Formula & Symmetry & Functional & B$_{0}$ [GPa] \\
\hline
Pt3Pd & Pm-3m & PET-OMat-S (machine-learned potential) & 225 \\
KTlS$_{2}$ & P$\bar{6}$m2 & DFT-PBEsol & 22 \\
Pb$_{4}$CdS$_{5}$ & I4 & MACE-MPA-0 (machine-learned potential) & 40 \\
MgTeO$_{4}$ & I$\bar{4}$ & SevenNet-0 (machine-learned potential) & 9 \\
SrMg$_{2}$Pb$_{2}$ & I4/mmm & HISS & 32 \\
Mg5InZn & P4/mmm & DFT-PBEsol & 41 \\
SrMg5Sb4 & P-3m1 & DFT-r2SCAN & 44 \\
LiZnSBr & P3m1 & DFT (LDA) & 49 \\
Ga$_{5}$P$_{4}$As & I$\bar{4}$m2 & PET-OMAD-S (machine-learned potential) & 75 \\
NaGaPbO$_{4}$ & I$\bar{4}$ & DFT-PBEsol & 36 \\
Ba$_{2}$AlAu & P3m1 & MACE-MPA-0 (machine-learned potential) & 12 \\
ZnInGaS3Te & P1 & DFT-PBEsol & 40 \\
Be$_{3}$Hg$_{2}$ZnSe$_{6}$ & P3m1 & DFT-PBEsol & 62 \\
KNaCu$_{2}$Se$_{2}$ & P$\bar{3}$m1 & DFT (LDA) & 47 \\
ZrNiCu$_{4}$ & F$\bar{4}$3m & PET-OMat-S (machine-learned potential) & 140 \\
Ga$_{6}$PAs$_{4}$Sb & Pmm2 & GFN1-xTB (tight binding) & 58 \\